Computed values

GGA-PBEsol predicts that the H interstitial in zinc-blende ZnSe (charge +1) (remark: its small supercell probably lowers the symmetry; rough, as an atom is too loosely held to be harmonic) has an on-site force constant of H along the softest direction of 0.4 eV/Å², a H self-force constant in the principal direction of intermediate stiffness of 0.4 eV/Å² and a largest eigenvalue of the on-site force-constant matrix of H of 17.1 eV/Å².